Computed values

Within r²SCAN, F6NiTi (R-3) is found to have a density of 3.65 g/cm³, an energy above competing phases of -44 meV/atom and a cohesive energy of 4.96 eV/atom. Within r2SCAN+rVV10, Ca3CdO4 (Cmmm) is found to have a density of 4.59 g/cm³, an energy above competing phases of 1 meV/atom and a cohesive energy of 5.22 eV/atom. Within r2SCAN+rVV10, Rb2WSe4 (Pnma) is found to have a density of 4.83 g/cm³, an energy above competing phases of -80 meV/atom and a cohesive energy of 3.96 eV/atom. F6Li2MnZn (R3) was studied in r²SCAN, where its density equals 3.90 g/cm³, its energy above competing phases equals 14 meV/atom and its cohesive energy equals 4.21 eV/atom. Within PBEsol, BiMg3Pd4 (R-3m) is found to have a density of 8.76 g/cm³, an energy above competing phases of 22 meV/atom and a states at Fermi level of 0.29 per eV per atom. Ba2Si3Zn (Fmmm) was studied in r²SCAN, where its density equals 4.55 g/cm³, its energy above competing phases equals -17 meV/atom, its cohesive energy equals 3.76 eV/atom and its states at Fermi level equals 0.49 per eV per atom. Within HSE06, LiPmTe2 (P3m1) is found to have a density of 5.13 g/cm³ and an energy above competing phases of 9 meV/atom. Within r²SCAN, wolframite-type scandium orthotantalate (P2/c) is found to have a density of 6.89 g/cm³, an energy above competing phases of -71 meV/atom and a cohesive energy of 7.37 eV/atom. Ca2In5Bi (P4/mmm) was studied in r²SCAN, where its density equals 6.70 g/cm³, its energy above competing phases equals 54 meV/atom, its cohesive energy equals 2.73 eV/atom and its states at Fermi level equals 0.40 per eV per atom. Within r²SCAN, Ga2GeO5 (I41/amd) is found to have a density of 5.23 g/cm³, an energy above competing phases of 73 meV/atom and a cohesive energy of 4.84 eV/atom. Measurements on Ga2GeO5 (Pnnm) find a density of 4.98 g/cm³. BCTh (P4_122) was studied in r²SCAN, where its density equals 9.29 g/cm³, its energy above competing phases equals -24 meV/atom, its cohesive energy equals 7.16 eV/atom and its states at Fermi level equals 0.33 per eV per atom. In experiments on BCTh (P4122), the density is 9.47 g/cm³ (from unit cell). Within r2SCAN+rVV10, Au3Ba2Zn (Imm2) is found to have a density of 9.38 g/cm³, an energy above competing phases of 1 meV/atom, a cohesive energy of 3.60 eV/atom and a states at Fermi level of 0.71 per eV per atom. Within r²SCAN, B2 YAu (Pm-3m) is found to have a density of 10.30 g/cm³, an energy above competing phases of 41 meV/atom, a cohesive energy of 4.69 eV/atom and a states at Fermi level of 0.51 per eV per atom. Within optB86b-vdW, PTe2Ti2 (R-3m) is found to have a density of 5.85 g/cm³, an energy above competing phases of -20 meV/atom and a states at Fermi level of 0.47 per eV per atom. Within r²SCAN, Y3U2O10 (C2/m) is found to have a density of 7.95 g/cm³, an energy above competing phases of 2 meV/atom and a cohesive energy of 7.20 eV/atom. Ca3AgO4 (Pm-3m) was studied in r²SCAN, where its density equals 4.55 g/cm³, its energy above competing phases equals 7 meV/atom, its cohesive energy equals 5.03 eV/atom and its states at Fermi level equals 0.16 per eV per atom. N4OTi5 (Immm) was studied in r²SCAN, where its density equals 5.42 g/cm³, its energy above competing phases equals 35 meV/atom, its cohesive energy equals 6.62 eV/atom and its states at Fermi level equals 0.50 per eV per atom. Within r²SCAN, β-gallium sesquioxide (C2/m) is found to have a density of 5.93 g/cm³, an energy above competing phases of -335 meV/atom and a cohesive energy of 4.93 eV/atom. In experiments on Ga2O3 (C2/m), the density is 5.88 g/cm³ (β, X-ray density) and the cohesive energy is 4.9031 eV per atom (β, monoclinic, 0 K). CsHoO8P2Rb2 (P-3m1) was studied in r²SCAN, where its density equals 4.75 g/cm³ and its energy above competing phases equals -17 meV/atom. In4Rh2Zr5 (Pbam) was studied in r²SCAN, where its density equals 8.23 g/cm³, its energy above competing phases equals -37 meV/atom, its cohesive energy equals 5.09 eV/atom and its states at Fermi level equals 0.27 per eV per atom. strontium orthoborate (Sr3(BO3)2) (Pnnm) was studied in r²SCAN, where its density equals 3.95 g/cm³, its energy above competing phases equals 59 meV/atom and its cohesive energy equals 6.20 eV/atom. La5ZnI4 (I4/m) was studied in r2SCAN+rVV10, where its density equals 6.33 g/cm³, its energy above competing phases equals 69 meV/atom, its cohesive energy equals 3.90 eV/atom and its states at Fermi level equals 0.71 per eV per atom. Within r²SCAN, N2SnY3 (P6_3/mmc) is found to have a density of 6.13 g/cm³, an energy above competing phases of 51 meV/atom, a cohesive energy of 5.74 eV/atom and a states at Fermi level of 0.20 per eV per atom. Within r²SCAN, ordered Hg0.5Zn0.5Te0.5S0.5 (R3m) is found to have a density of 6.52 g/cm³, an energy above competing phases of 228 meV/atom, a cohesive energy of 2.14 eV/atom and a states at Fermi level of 0.02 per eV per atom.